Computed values

With r²SCAN, we obtain for Na₃Sn (I4/mmm) a ρ of 2.82 g cm⁻³, an E_hull (compound itself excluded from the hull) of 36 meV/atom, a cohesive energy of 1.81 eV per atom and a N(EF) of 0.33 per eV per atom. Calculations on Ba₃(BO₃)As (P6₃/mmc) with r²SCAN yield a ρ of 4.91 g cm⁻³, an E_hull (compound itself excluded from the hull) of -42 meV/atom and a cohesive energy of 5.50 eV per atom. With r²SCAN, we obtain for SrAg5 (P6/mmm) a ρ of 8.02 g cm⁻³, an E_hull (compound itself excluded from the hull) of -25 meV/atom, a cohesive energy of 2.87 eV per atom and a N(EF) of 0.38 per eV per atom. In experiments on it, the density is 8.16 g/cm³ (hexagonal). Calculations on La₂Al₁₇ (R3̄m) with r²SCAN yield a ρ of 3.50 g cm⁻³, an E_hull (compound itself excluded from the hull) of 23 meV/atom, a cohesive energy of 3.81 eV per atom and a N(EF) of 0.49 per eV per atom. Calculations on LuMoO₄ (P1̄) with r²SCAN+rVV10 yield a ρ of 7.48 g cm⁻³, an E_hull (compound itself excluded from the hull) of 77 meV/atom and a cohesive energy of 6.51 eV per atom. Calculations on double perovskite Sr₂ScTaO₆ (P2₁/c) with r²SCAN yield a ρ of 6.30 g cm⁻³, an E_hull (compound itself excluded from the hull) of -76 meV/atom and a cohesive energy of 6.76 eV per atom. Calculations on ordered FeAs₀.₅P₀.₅ (Pmc2₁) with r²SCAN yield a ρ of 7.14 g cm⁻³, an E_hull (compound itself excluded from the hull) of 50 meV/atom, a cohesive energy of 4.13 eV per atom and a N(EF) of 0.09 per eV per atom. With r²SCAN, we obtain for Lu2Se (P63/mmc) a ρ of 9.28 g cm⁻³, an E_hull (compound itself excluded from the hull) of 31 meV/atom, a cohesive energy of 4.90 eV per atom and a N(EF) of 0.62 per eV per atom. Calculations on Ti₂NbBi (P4/mmm) with r²SCAN yield a ρ of 8.72 g cm⁻³, an E_hull (compound itself excluded from the hull) of 19 meV/atom, a cohesive energy of 4.69 eV per atom and a N(EF) of 0.74 per eV per atom. With r²SCAN+U, we obtain for Na₆Cu₉(PO₄)₈ (P1̄) a ρ of 3.90 g cm⁻³ and an E_hull (compound itself excluded from the hull) of -6 meV/atom. With r²SCAN, we obtain for BaGa₂As₂O₇ (Pnma) a ρ of 4.42 g cm⁻³, an E_hull (compound itself excluded from the hull) of 3 meV/atom and a cohesive energy of 4.80 eV per atom. Calculations on Ba₂Ir₃O₈ (C2/m) with r²SCAN yield a ρ of 8.27 g cm⁻³, an E_hull (compound itself excluded from the hull) of 42 meV/atom and a cohesive energy of 5.29 eV per atom.